DFT results

DFT-r2SCAN run on Li₆SrON₂ (P6̄m2) finished: net moment = 0.00 μB/atom